DFT results

compound	symmetry	system	functional	result
Sn2SeTe	Pmmn	on the lattice of Pb2SeTe	r²SCAN	average distance from each atom to its closest neighbor 2.935 Å; mean Sn-site bond distance (CN = 6) 3.200 Å
cubic antiperovskite Mg3NSb	-	in the unit cell of Mg3NBi	r²SCAN	average distance from each atom to its closest neighbor 2.380 Å; mean Sb-site bond distance (CN = 12) 3.108 Å